DFT results

hydroxylated monoclinic ZrO2(-111), with 4.5 bridging OH per nm², C atom (in C3H9NOZr; bonded to 3 H and N) of the adsorbed product of the step (O)2Zr(NEtMe)2* + H2O → (O)2Zr(NEtMe)(OH)* + HNEtMe (earlier: Zr(NEtMe)4 binds at O-H and loses NEtMe as HNEtMe, then the grafted group loses NEtMe as HNEtMe to another O-H), coverage 0.75 per nm² by HSE06 ΔSCF on r²SCAN+rVV10 geometries (remark: not checked against measurements; the product may have lower forms) → shift in C 1s binding energy from C bonded to 3 H and N in gas-phase Zr(NEtMe)4 (mean over 4 atoms) -0.50 eV
isolated Cu(ads) on biaxially strained Ag(111) (ε = −1.5%, compressive) by r²SCAN+rVV10 (remark: not checked against measurements) → E_a for hopping along the fast-diffusion direction 0.075 eV